## TiNbB4 (P6/mmm), (0001) surface
r2SCAN meta-GGA results
remark: on the Ti side of (0001), with the saddle 0.76 eV below the gas
barrier to splitting gaseous NH3 in r2SCAN: 0.00 eV

## Sc3AlO (Pm-3m)
r2SCAN+rVV10 results
volume: 16.6 Å³/atom

## sodium lanthanum disulfide (NaLaS<sub>2</sub>) (I4<sub>1</sub>/amd)
DD-r2SCANH with spin-orbit coupling results
computed band gap: 3.87 eV

## AgCa<sub>3</sub>O<sub>4</sub>(100) surface (Pm-3m)
r2SCAN meta-GGA results
surface energy: 0.75 J/m2

## alpha-manganese(II) molybdate (C2/m)
r2SCAN+U results
elongation of the equilibrium shape: 1.67
flatness of the equilibrium shape: 1.03
share of the equilibrium shape on its main form of face: 74 %
mean surface energy of the equilibrium shape: 0.30 J/m²
formation energy of a 5 nm particle: -2.009 eV per atom
sphericity of the equilibrium shape: 0.79

## WC-type zirconium monosulfide(10-11) surface (P-6m2)
RPBE results
adsorption energy of O by RPBE: -2.91 eV

## MgCs<sub>2</sub>Br<sub>4</sub> (I4/mmm)
r2SCAN meta-GGA results
density: 3.90 g/cm³
energy above competing phases: 9 meV/atom
cohesive energy: 3.13 eV/atom

## Cu3Au-type InZr<sub>3</sub>
r2SCAN meta-GGA results
shear modulus: 55 GPa
Young's modulus: 140 GPa

## HgCd2Se2S (Cmc21)
r2SCAN with spin-orbit coupling results
overall share of the valence edge's spins on one axis in r2SCAN: 78 %
spin splitting at the conduction edge in r2SCAN: 0.000 meV
linear coefficient of the conduction edge's spin splitting in r2SCAN: 0.22 eV Å
share of Rashba's pattern in the conduction edge's spins in r2SCAN: 100 %
share of the conduction edge's spins on one axis in r2SCAN: 55 %
overall share of the conduction edge's spins on one axis in r2SCAN: 55 %

## SnPdHo(101) surface (Pnma)
r2SCAN meta-GGA results
surface energy: 1.10 J/m2

## Mn<sub>2</sub>VB<sub>4</sub> (Immm)
r2SCAN meta-GGA results
energy of the cheapest swap of two unlike atoms: 1.48 eV

## Pb<sub>3</sub>CaTe<sub>4</sub> (Pm-3m)
HSE06 hybrid DFT results
computed least direct gap: 1.25 eV
computed band gap with spin-orbit coupling: 0.29 eV